Simulation summary

Compound	Case	Theory	Remark	Quadrupole coupling constant C_Q of ¹¹⁵In [MHz]	η$_{Q}$
low-density amorphous InGaZnO$_{4}$ (5.24 g/cm³)	In atom (bonded to 5 O at 2.05 to 2.18 Å), quenched structure 7, no defects	r2SCAN meta-GGA	such values missed their lab check, which had only other elements; a learned potential made the glass	-197	0.64